Simulation summary

At the PET-MAD-S 1.6 (machine-learned potential) level, CsLi2P in R-3m shows a heat of formation of -0.67 eV/atom. According to SG4, La₃RhZn₂ in P4/mmm, #123 has a DOS within ~0.4 eV of E_F of 0.883 states/eV per atom. According to Stillinger-Weber (force field), Cd₂Hg₂ZnSe₅ in R3m, #160 (biaxial ε_∥ = +2.4%, (10-10) plane) (remark: without LO-TO splitting) has a highest Γ-point phonon frequency of 301 cm-1. According to HSE06, Mn₂Al₃In in Fmmm, #69 has a magnetic moment per atom of 1.09 μB/atom. According to HSE06, CdZnS2 in Pmn21 (on the lattice of CdZnSe2) has a calculated minimum direct band gap of 2.130 eV. At the TM level, BaSrZnMoO6 in F-43m shows a cell volume per atom of 13.0 Å³ per atom. According to r2SCAN, lanthanum sulfochloride in Pnma, #62 has a static relative permittivity of 20.6. According to PET-OMat-S (machine-learned potential), InGa3N3As in Cm has a cell volume per atom of 15.2 Å³ per atom. According to PBEsol, Cd₃Sc₃Bi₃SeS₂ in Cm, #8 has a DOS within ~0.4 eV of E_F of 0.454 states/eV per atom. At the r2SCAN level, SrGaSi in P-6m2, #187 shows a cell volume per atom of 23.9 Å³ per atom. At the PET-OMAD-S+D3(BJ) (machine-learned potential) level, Ga₂AlAs₂P in Cm, #8 shows a B_0 of 76 GPa. At the PBEsol level, magnesium telluride in R3m, #160 (at 0.5 GPa) (remark: without LO-TO splitting) shows a highest Γ-point phonon frequency of 274 cm-1. According to v2-sregTM, Ta₃Co₂In₃ in P-62m, #189 has a calculated band gap of 0.00 eV. At the HSE06 level, SrCa₂Al in P4/mmm, #123 shows a lowest zone-center optical phonon frequency (negative if imaginary) of 64.41 cm-1. According to r2SCAN, Y₂Ga₂AlN₅ in R3m, #160 has a heat of formation of -1.02 eV/atom. At the r2SCAN level, Ti₂Cu₃Ag in P-6m2, #187 shows a density ρ of 7.805 g/cc, an average nearest-neighbour interatomic distance of 2.491 Å, a lattice parameter a of 4.338 Å, a unit-cell parameter c of 5.148 Å, a mean interatomic distance between copper and its 11 nearest neighbouring atoms of 2.682 Å and a mean interatomic distance between silver and its 11 nearest neighbouring atoms of 2.700 Å. At the SevenNet-l3i5 (machine-learned potential) level, HfZr₂GeO₈ in Cmm2, #35 shows a cell volume per atom of 12.2 Å³ per atom. At the MS-PBEl level, BaSrSi in F-43m shows a m_e* of 1.11 m₀. At the LDA level, RbSbO₂ in C2/c, #15 shows a cell volume per atom of 19.2 Å³ per atom. At the r2SCAN level, LaRu₂Ga₃ in P6/mmm, #191 (remark: doubtful: the average over energy may be far from the value at the Fermi level itself, and can even change the other way) shows a DOS within ~0.2 eV of E_F of 0.800 states/eV per atom. At the MS-B86bl level, MnFe₂Al in Fm-3m, #225 (remark: not the ground state) shows a magnetic moment per atom of 0.50 μB/atom. Experimentally, it has a saturation moment per atom of 0.395 μB (L2_1). At the PET-OMAD-S (machine-learned potential) level, SrAuSi in Pmma shows a B_0 of 62 GPa. According to r2SCAN, palladium (biaxial ε_∥ = +0.8%, (110) plane) has a DOS within ~0.2 eV of E_F of 2.170 states/eV per atom, an avg. Fermi velocity v_F of 2.888 10⁵ m/s, a Drude plasma energy ħω_p averaged over directions of 7.268 eV, a ρ × λ (directional average) of 4.482 10⁻¹⁶ Ω m², a strain-induced change in total energy of 1.274 meV atom⁻¹ and a half-trace of the in-plane stress tensor (compression negative) of 1.767 GPa. In experiments on unstrained Pd (Fm-3m), the plasma energy is 6.5 eV (crystalline, Drude range up to 0.16 eV, damping 0.16 eV, optical). According to WC, Rb2PbSe2O8 in R-3m has a harmonic average of the effective mass of holes over crystal directions of 2.815 m₀.